DFT results

InGaZnO4 in a low-density amorphous state at 5.24 g/cm³, H that isn't a hydroxyl's at an O vacancy holding one H (charge 0; with one electron trapped on metals) by r2SCAN (remark: not checked against measurements; a learned potential made the glass; such forms are almost never the stable ones; some sites may ionize in a larger cell; some sites aren't minima in HSE06; some sites have a separate and much higher structure than the next lower charge's) -> ¹H A_iso, averaged over the 6 sites where it is bonded to 1 Ga and 1 Zn 20 MHz, ¹H A_iso, averaged over the 9 sites where it is bonded to 1 In and 1 Zn 94 MHz, mean isotropic hyperfine coupling constant of ¹H over the 5 sites bonded to 2 Zn 76 MHz
amorphous In-Ga-Zn oxide (In:Ga:Zn = 1:1:2), H atom (neighbours Zn at 1.64 Å (which has 3 O), Zn at 1.84 Å (4 O); nearest O at 2.31 and 2.56 Å) at an O vacancy with one H 3.6 Å away (charge 0; as H on metal; the missing O was bonded to 1 In, 1 Ga and 2 Zn; the metals nearest to the vacant site are In at 2.0 Å, In at 2.0 Å, Zn at 2.1 Å, Ga at 2.6 Å and Zn at 3.3 Å) by r2SCAN (remark: not checked against measurements; a learned potential made the glass; it may ionize in a larger cell; this form is never the stable one in HSE06) -> isotropic hyperfine constant A_iso of ¹H 15.1 MHz, ¹H hyperfine coupling tensor principal component (smallest in magnitude) 14.3 MHz, ¹H hyperfine interaction along the principal axis of second-strongest coupling 14.7 MHz, strongest principal hyperfine coupling to the hydrogen-1 nucleus 16.4 MHz